Q: What does LDA give for Mn-substituted Pbca Hf₀.₅Zr₀.₅O₂ (antipolar orthorhombic), Mn/(all cations) = 6.25%, compensating O vacancy site fraction = 3.12% (zero stress, one Hf₁₅Zr₁₅Mn₂O₆₂ special quasirandom structure (SQS)) (remark: not checked against measurements)?
A: The shortest edge of the pseudocubic cell is 4.958 Å, the middle edge of the pseudocubic cell is 5.037 Å and the longest edge of the pseudocubic cell is 5.186 Å.

Task: estimate the r2SCAN+rVV10 result for tetragonal HfO₂ (P42/nmc) containing 12.5 at.% Si (cation basis) aggregated on adjacent cation sites (relaxed lattice, Hf₂₈Si₄O₆₄ simulation cell) (remark: not checked against measurements; the tetragonal cell is distorted, and is tetragonal only on average).
Answer: shortest edge of the pseudocubic cell 5.006 Å, middle edge of the pseudocubic cell 5.040 Å and longest edge of the pseudocubic cell 5.155 Å